DFT results

tantalum cobalt germanide TaCoGe (space group F-43m), temperature: 300, bands: hse06, carriers: holes, doping: 19 | phonons at Γ and the response to a field (r2SCAN) | low-frequency dielectric constant used as input to AMSET: 27.5 | effective polar optical phonon energy: 42 meV
SbAsTe3 (space group R3m), temperature: 600, bands: hse06, carriers: holes, doping: 19 | phonons at Γ and the response to a field (r2SCAN+rVV10) | low-frequency dielectric constant used as input to AMSET: 404.2 | effective polar optical phonon energy: 18 meV
CuGa3P2Se2 (space group P-4m2) | phonons at Γ and the response to a field (r2SCAN) | low-frequency dielectric constant used as input to AMSET: 11.6 | effective polar optical phonon energy: 37 meV
Ag2ZnSnTe4 (space group I-4), temperature: 600, bands: hse06, carriers: holes, doping: 19 | phonons at Γ and the response to a field (r2SCAN) | low-frequency dielectric constant used as input to AMSET: 13.5 | effective polar optical phonon energy: 19 meV
SbP (space group Pnma), temperature: 600, bands: hse06, carriers: electrons, doping: 19 | phonons at Γ and the response to a field (r2SCAN+rVV10) | low-frequency dielectric constant used as input to AMSET: 20.1 | effective polar optical phonon energy: 34 meV
AgAuGaAlTe4 (space group I-4), temperature: 600, bands: hse06, carriers: holes, doping: 19 | phonons at Γ and the response to a field (r2SCAN) | low-frequency dielectric constant used as input to AMSET: 13.8 | effective polar optical phonon energy: 13 meV
KBaBiUO7 (space group Ama2) | phonons at Γ and the response to a field (r2SCAN) | low-frequency dielectric constant used as input to AMSET: 16.2 | effective polar optical phonon energy: 52 meV
indium telluride InTe (space group P6_3/mmc), temperature: 600, bands: hse06, carriers: holes, doping: 19 | phonons at Γ and the response to a field (r2SCAN+rVV10) | low-frequency dielectric constant used as input to AMSET: 10.4 | effective polar optical phonon energy: 21 meV